Computed values

* V2O5 (vanadium pentoxide) in Pmmn, #59, -1% [100] uniaxial strain: LDA longest O bond length in the first coordination shell 2.034 Å, average transverse strain 0.375 %